Computed values

sapphire (alumina), complex of an O vacancy defect and substitutional Ca on the Al site, charge +1, atom: Al with 5 O at 1.74 to 1.96 Å, 2.1 Å from the defect by HSE06 ΔSCF on r2SCAN geometries (remark: such values missed their lab check, which had only other elements) -> Al 2p core-level shift relative to the perfect crystal 0.80 eV